DFT results

With r2SCAN, we obtain for Ni4BGe [P4/mmm] a volume of 11.2 Å³/atom.